Computed values

CdBr2 (R-3m), sheet, 4 layers by rVV10 -> electron affinity 4.76 eV
Ca2Pd6Ge3 (P31m) by DFT-r2SCAN -> lattice constant a 7.392 Å, lattice constant c 4.271 Å
Mg4Pd3Au (R-3m) by r2SCAN+D3(BJ)-ATM -> volume 15.9 Å³ per atom
tetragonal NbIr8 (I4/mmm, #139), (110) slab, 5.8 Å thick layer by DFT-r2SCAN -> density of states within about 0.2 eV of the Fermi level 1.147 states/eV per atom
monoclinic Fe3Ni8 (C2/m, #12), (001) slab, 8.6 Å thick layer by PBEsol+DMFT -> calculated band gap 0.00 eV
trigonal Ga5AlN3As3 (P31m, #157) by GAM -> density of states within about 0.4 eV of the Fermi level 0.118 states/eV per atom
tetragonal TiPd12Sn3 (P4/mmm, #123), neutral vacant palladium site (site 5 of 5), supercell size: 32 atoms, reference: pure elements by r2SCAN+D3(BJ)-ATM (remark: doubtful: it includes the strain energy of another functional's geometry) -> formation energy 1.29 eV
LiNi2Si (Fm-3m), (110) surface, 3.9 Å film by DFT-PBEsol -> density of states within about 0.2 eV of the Fermi level 0.351 states/eV per atom
zinc-blende GaP (F-43m, #216), palladium substitutional on gallium, substitution level 1/27 by M05-2X (remark: doubtful: the k-mesh, or the interpolation on it, may be too coarse) -> calculated widest gap near the Fermi level 2.964 eV, calculated gap between filled and empty levels 2.964 eV, net spin moment of the cell 3 μB, largest spin moment on one atom 0.794 μB; vs expt.: undoped GaP (zincblende, F-43m): band gap = 2.25 eV (300 K)
orthorhombic V4WSn (Cmmm, #65) by DFT-PBEsol -> density of states within about 0.4 eV of the Fermi level 0.934 states/eV per atom, energy of mixing from V5Sn and W5Sn in the Cmmm structure 68.78 meV/atom
cubic MoRh7 (Fm-3m, #225) by DFT-r2SCAN -> lattice constant a 7.629 Å
monoclinic Ga3Al2As4Sb (C2, #5) by DFT-HSE06 -> lattice constant a 5.771 Å, lattice constant b 28.86 Å, lattice constant c 4.080 Å, density 4.730 g/cm³, mean distance to the nearest neighbour 2.485 Å, mean distance from As to its 4 nearest neighbours 2.474 Å
monoclinic TiSn4S9Se (Cm, #8), two-dimensional (2D) nanosheet, 2-layer stack by r2SCAN+rVV10 -> electron affinity 5.86 eV
trigonal Al3NP2 (P3m1, #156) by DFT-r2SCAN -> lattice constant a 3.634 Å, lattice constant c 17.65 Å
chalcopyrite CuGaTe2 by WC -> calculated widest gap near the Fermi level 0.275 eV, calculated gap between filled and empty levels 0.275 eV; vs expt.: band gap = 1.18 eV (chalcopyrite)
trigonal Ni2H (P-3m1, #164), (10-10) slab, 10.9 Å thick layer by DFT-HSE06 -> density of states within about 0.2 eV of the Fermi level 0.160 states/eV per atom, spin polarisation near the Fermi level -15.82 %, largest spin moment on one atom 0.862 μB